| Crystal | Symmetry | Case | Method | Remark | Result |
|---|---|---|---|---|---|
| zinc-blende GaSb | F-43m | vanadium (V, which isn't a vacancy) on Ga's site | HSE06 | an unsure finite-size correction; this method missed its lab check on levels | emission bandwidth at 300 K for hole capture by a center of charge -1 0.22 eV |
| ordered In0.25Al0.75As | #215 | point defect W_Al, ordered alloy | DD-RSH-CAM | - | emission bandwidth at 300 K for hole capture by a center of charge 0 0.24 eV |
| ScAl7N8 | Cm | Pb on Al's site, an ordered alloy, on the 2a site with 4 N neighbours at a mean 1.91 Å | DD-RSH-CAM | this method missed its lab check on levels | emission bandwidth at 300 K for hole capture by a center of charge 0 0.64 eV |
| In3AlAs4 | P-43m | Ag on Al's site, an ordered alloy | DD-RSH-CAM | - | PL FWHM (300 K, electron capture, initial charge -1) 0.21 eV |
| Al7BN8 | #8 | point defect Ru_Al, atomically ordered alloy, substitution at the 4b Wyckoff site, 4 neighbouring N atoms, average site–N distance 1.90 Å | HSE06 | - | PL FWHM (300 K, electron capture, initial charge +1) 0.67 eV |
| zincblende AlAs | - | point defect Mn_i | HSE06 | a lower state may be missing; this method missed its lab check on levels | emission bandwidth at 300 K for hole capture by a center of charge +1 0.37 eV |
| Dy2O3 | Ia-3 | Ru on Dy's site, on the 8a site with 6 O neighbours at a mean 2.28 Å | DD-RSH-CAM | - | emission bandwidth at 300 K for hole capture by a center of charge 0 0.65 eV |
| ordered Mg0.5Zn0.5O | #26 | point defect Ni_Zn, ordered alloy | HSE06 | this method missed its lab check on levels | PL FWHM (300 K, electron capture, initial charge +1) 0.74 eV |